{"compound": "trigonal Zr3S5Te", "space_group": "P3m1", "system": "+1.5% [11-20] uniaxial strain", "method": "rVV10", "remark": "without LO-TO splitting", "highest Γ-point phonon frequency [cm⁻¹]": 318}
{"compound": "CrB-type YSi", "space_group": "Cmcm", "system": "+1.5% biaxial strain in the (100) plane", "method": "GGA-PBEsol", "remark": "without LO-TO splitting", "highest Γ-point phonon frequency [cm⁻¹]": 330}